Calculated properties

formula & space group & functional & remark & result \\
\hline
AgF6LiZn2 & C2/c & r2SCAN & - & formation energy -2.33 eV/atom \\
Sr2Co2Si2C & C2/m & r2SCAN & - & nearest neighbours (Co–C) 1.75 Å; nearest neighbours (Co–Si) 2.28 Å; nearest neighbours (Sr–C) 2.79 Å \\
As2CaSn2Sr & P4mm & r²SCAN+rVV10 & metallic, and in good metals electrons carry most of the heat & bulk over shear modulus 1.74; longitudinal sound speed 4.02 km/s; transverse sound speed 2.29 km/s; mean sound speed 2.55 km/s; Debye temperature 249 K; minimum lattice thermal conductivity 0.52 W/(m K) \\
AlFeHfIr & F-43m & r²SCAN shifted to the HSE06 gap & - & direct absorption at 589 nm 28 per μm; efficiency of an ideal solar cell 0.5 μm thick by direct absorption 31.0 % \\
CGe2Hf4N & P-3m1 & r2SCAN & - & absorption of a small sphere in water (400 to 700 nm) 14 μm²/μm³; absorption of a small sphere in water (700 to 1350 nm) 6.2 μm²/μm³ \\
BiEuO6RaSr & P-1 & r2SCAN & - & formation energy -2.42 eV/atom \\
Y2Ir3Cu & R-3m & r2SCAN & - & states at the Fermi level per eV per atom of its element (Y 4d) 0.46; states at the Fermi level per eV per atom of its element (Ir 5d) 0.77; states at the Fermi level per eV per atom of its element (Cu 3d) 0.28 \\
MnICl3 & P21/c & r²SCAN+U+rVV10 & - & electrons per atom (filled shells, Mn 3d) 5.1; band centre from the Fermi level (filled shells, Mn 3d) -4.13 eV; electrons per atom (filled shells, I 5p) 4.8; band centre from the Fermi level (filled shells, I 5p) -1.78 eV; electrons per atom (filled shells, Cl 3p) 5.5; band centre from the Fermi level (filled shells, Cl 3p) -2.87 eV \\
Ho3Tl5 & Cmcm & r2SCAN & - & mean Bader charge (Ho) 1.48 e; mean Bader charge (Tl) -0.89 e \\
As2O6Pb & P6_3/mcm & HSE06 & - & theoretical band gap 3.96 eV \\
Cs2La2S6U & C2/m & r²SCAN+rVV10 shifted to the HSE06 gap & - & refractive index at long wavelengths 2.01; electronic permittivity 4.05; refractive index at 589 nm 2.08; birefringence at long wavelengths 0.126; birefringence at 589 nm 0.149; onset of direct absorption at 1 per μm 3.50 eV \\
Sr2Pd5In4 & Fmmm & r2SCAN & metallic, and in good metals electrons carry most of the heat & bulk over shear modulus 2.96; longitudinal sound speed 3.79 km/s; transverse sound speed 1.83 km/s; mean sound speed 2.06 km/s; Debye temperature 216 K; minimum lattice thermal conductivity 0.52 W/(m K) \\